When a two-dimensional structure of ordered Hf0.5Ti0.5SSe [C2/m, no. 12] (number of layers: 4) is calculated with SCAN+rVV10, the computed band-gap energy is 0.2 eV.

We ran PET-OMat-S+D3(BJ) (machine-learned potential) on Ga4NAs2Sb [I-42m] and found that its Voigt–Reuss–Hill shear modulus is 45.35 GPa, its Young's modulus E in the Hill approximation is 114.0 GPa, its single-crystal elastic constant C11 is 123.5 GPa, its single-crystal elastic constant C12 is 55.30 GPa, its single-crystal elastic constant C13 is 58.80 GPa and its single-crystal elastic constant C33 is 111.9 GPa.

When a neutral Cs vacancy defect (site 1 of 3) in ordered Cs1.5Rb0.5Te [P-4m2, no. 115] (24 atoms per supercell) is calculated with r2SCAN+D4, the net spin magnetisation per cell is 1 μ_B and the highest spin moment of any atom is 0.136 μ_B.

When Ca3EuBi2Sb4 [Cm, no. 8] is calculated with GGA-PBEsol, the average distance from Ca to its 8 nearest neighbors is 3.319 angstrom and the average distance from Eu to its 8 nearest neighbors is 3.323 angstrom.

When Mg3La2YAg3 [Amm2, no. 38] is calculated with LAK, the DOS within ~0.4 eV of EF is 0.857 states/eV per atom.

We ran r2SCAN+rVV10 on the ordered Cd0.5Hg0.5S(010) surface [Pmc2_1, no. 26] (thickness t = 14.3 Å) and found that its γ_surf is 0.3 J m-2.

We ran GGA-PBEsol on the Ba2Mn3As2O2(100) surface [I4/mmm, no. 139] (thickness t = 5.9 Å) (remark: not the ground state) and found that its DOS within ~0.2 eV of EF is 0.572 states/eV per atom, its spin polarization near the Fermi level is -20.42 % and its highest spin moment of any atom is 3.718 μ_B.

We ran r²SCAN on a Li substitutional on Ag in Pd6AgSb [P4/mmm, no. 123] (1/4 substitution) and found that its DOS within ~0.4 eV of EF is 0.724 states/eV per atom.

When the (10-10) surface of Mg3Y3CuGe2 [P-62m] (18.6 Å film) is calculated with HSE, the computed band-gap energy is 0.0 eV.

We ran HSE on a Ge substitutional on Al (site 2 of 2) in Sc2InAl3N6 [P-3m1, no. 164] (1/12 substitution) and found that its computed widest gap in the density of states around EF is 2.072 eV and its computed energy of the lowest unoccupied state relative to the highest occupied state is 0.000 eV.

We ran optPBE-vdW on the (100) surface of ThZn4 [I4/mmm] (4.2 Å film) (remark: doubtful) and found that its DOS within ~0.2 eV of EF is 0.697 states/eV per atom.

When BaSrPt2Pb6 [Amm2] is calculated with HSE, the computed band-gap energy is 0.0 eV.

We ran GGA-PBEsol on the NaAlF4(110) surface [Cmcm, no. 63] (thickness t = 3.5 Å) and found that its ionization potential is 8.2 eV.

When a neutral H interstitial in KNiAu3C6N6 [P312] (34-atom cell, from the pure elements) is calculated with GGA-PBEsol, the ΔEf is 0.5 eV.

We ran DFT-LDA on AgHg2AlTe4 [I-42m, no. 121] and found that its computed energy of the lowest unoccupied state relative to the highest occupied state is 0.022 eV.

We ran r²SCAN on CaRhP [I4_1md, no. 109] and found that its lattice constant a is 4.148 angstrom, its unit-cell edge length c is 13.29 angstrom, its crystal density is 5.055 g/cm3, its mean NN distance is 2.518 angstrom and its shortest interatomic distance d_min is 2.277 angstrom.

When a Sc substitutional on Ti (site 1 of 3) in ordered Hf0.5Ti1.5CAs [P3m1, no. 156] (1/12 substitution) is calculated with SOGGA11, the DOS within ~0.4 eV of EF is 0.560 states/eV per atom.

When CaMgNbN3 [C2, no. 5] is calculated with r²SCAN, the crystal density is 3.938 g/cm3, the mean NN distance is 2.061 angstrom, the lattice constant a is 10.01 angstrom, the b-axis lattice constant is 6.466 angstrom, the unit-cell edge length c is 5.858 angstrom and the lattice angle β of the conventional cell is 117.6 deg.

We ran optB88-vdW on In substituting for Y in fergusonite YNbO4 [C2/c] (1 in 4) (remark: doubtful: it includes the strain energy of another functional's geometry) and found that its substitution energy is 6.5 eV.

When a Cd substitutional on Si (site 3 of 3) in 6H-SiC [P6_3mc, no. 186] (1/24 substitution) is calculated with r2SCAN+D3(BJ), the substitution energy is 6.0 eV.

When the Ca2YGa6(10-10) surface [P6/mmm, no. 191] (thickness t = 6.3 Å) is calculated with WC, the computed band-gap energy is 0.0 eV.

When ordered SnS0.2Se0.8 [C2/m, no. 12] is calculated with r²SCAN, the lattice constant a is 14.01 angstrom, the b-axis lattice constant is 4.229 angstrom, the unit-cell edge length c is 10.36 angstrom, the crystal density is 5.852 g/cm3, the mean NN distance is 2.962 angstrom and the lattice angle β of the conventional cell is 119.5 deg.

We ran r²SCAN on the RhZn2Ga(0001) surface [P6_3/mmc, no. 194] (thickness t = 11.9 Å) and found that its γ_surf is 1.1 J m-2.

We ran RS-DDH on an As substitutional on S (site 4 of 4) in ordered In0.75Ga0.25Se0.5S0.5 [P3m1, no. 156] (1/12 substitution) and found that its computed widest gap in the density of states around EF is 0.670 eV, its computed energy of the lowest unoccupied state relative to the highest occupied state is 0.368 eV, its net spin magnetisation per cell is 1 μ_B and its highest spin moment of any atom is 0.256 μ_B.

We ran GGA-PBEsol on the Fe3CoPtNi(110) surface [P4mm, no. 99] (thickness t = 3.7 Å) and found that its magnetic moment per atom is 2.0 μ_B/atom.

When a neutral Zr vacancy (11-fold site) in Zr6CoSe2 [P31m] (27-atom cell) is calculated with PBEsol+DMFT, the long-time d-shell moment in the paramagnet (maximum over sites) is 0.155 μ_B and the maximum short-time (τ = 0) d-shell moment is 1.476 μ_B.

We ran PET-OMAD-S (machine-learned potential) on the MgZr2Rh(110) surface [P4mm, no. 99] (thickness t = 9.1 Å) and found that its γ_surf is 1.5 J m-2.

We ran PET-MAD-S 1.6 (machine-learned potential) on Au substituting for W in hexagonal WC [P-6m2] (1 in 18) and found that its substitution energy is 5.7 eV.

When Zr2ZnSi [Amm2] is calculated with PET-OMat-S (machine-learned potential), the incompressibility is 119 GPa.

We ran rVV10 on InSiTe3 [P-31m, no. 162] and found that its lattice constant a is 7.220 angstrom and its unit-cell edge length c is 7.153 angstrom.

We ran DFT-LDA on the Cs2Rb2HgBi2(11-20) surface [R-3m, no. 166] (thickness t = 9.5 Å) (remark: doubtful: it includes the strain energy of another functional's geometry) and found that its γ_surf is 0.2 J m-2.

We ran MACE-MPA-0 (machine-learned potential) on the CaRhSiN(100) surface [P4/nmm, no. 129] (thickness t = 7.7 Å) and found that its γ_surf is 1.2 J m-2.